Simulation summary

According to r²SCAN, Sr10O25P6 (space group P3) has an electron effective mass of 1.00 m_e.
At the r²SCAN level, Na2DyWO8P (space group Ibca) shows an electron effective mass of 3.60 m_e.